| Formula | Space group | Case | Method | Calculated band gap [eV] | observed |
|---|---|---|---|---|---|
| GaInO₃ | R3c, #161 | +3% (0001) biaxial strain | WC | 1.02 | unstrained GaInO3 (β-Ga2O3 type, C2/m): band gap 3.3 eV (approximate) |
| Ga₃AlP₄ | P4̄m2, #115 | - | GW (G0W0@PBE) | 2.11 | - |
| In₂GaSe₃ | Immm, #71 | cell parameters taken from In₂GaTe₃ | PBEsol | 0.00 | - |
| GeHfO₃ | Pm3̄m, #221 | cell parameters taken from GeTiO₃ | HSE06 | 2.86 | - |